{"compound": "dangling bond on Si back-bonded to one Ge, one O and one Si near the interface between SiO2 and Si0.5Ge0.5(001) strained to the Si lattice", "system": "0.7 Å into the Si0.5Ge0.5 from interface 2, total charge 0, reaction: Si-H + H′2 → Si-H′ + HH′", "method": "RPBE", "remark": "one path at one site in one model; the same calculation in HSE06 missed its lab check", "ΔETS relative to a lone neutral passivated DB and H2 gas [eV]": 2.50}
{"compound": "loss of one Cl atom from adsorbed RhCl(PF3)2 to the Rh(111) surface, leaving Rh(PF3)2* and Cl*, at a CH3 precoverage of 6.4 per nm²", "system": "lateral cell area: 1.57 nm²", "method": "rev-vdW-DF2", "remark": "this method missed its lab check on clean surfaces' barriers; the saddle has no imaginary mode on a rigid slab; any barrier to entering the layer is left out", "transition-state energy relative to the gas-phase reactant [eV]": -2.49}
{"compound": "InGaZnO4 (amorphous, quench rate = 3 K/ps)", "system": "H on metal at an O vacancy holding two H (charge +2)", "method": "HSE06 on r2SCAN geometries", "remark": "such values missed their lab check, which had only other elements; a learned potential made the glass; some sites include a lasting rearrangement of the glass", "mean magnitude of the ²H quadrupolar coupling constant C_Q over 8 sites [MHz]": 0.060, "²H quadrupole coupling e²qQ/h (C_Q), smallest magnitude among 8 sites [MHz]": 0.029, "²H C_Q magnitude (max. of 8 sites) [MHz]": 0.082, "SD (1σ) of abs(C_Q) for ²H over 8 sites [MHz]": 0.016}
{"compound": "α-cristobalite SiO2(101) surface with 4.9 single silanol groups per nm²", "system": "band of the C-C stretch of CH3 bonded to C (mixed with the rock of CH3 bonded to C; the lower in wavenumber of 2 such; 3 modes per cell) at the reacting site after the step O-H* + Hf(OEt)4 → O-Hf(OEt)3* + EtOH, A_cell = 1.6 nm²", "method": "DFT-PBEsol", "remark": "not checked against measurements; the product may have lower forms", "IR band intensity per simulation cell (electric field along the surface normal) [km/mol]": 17}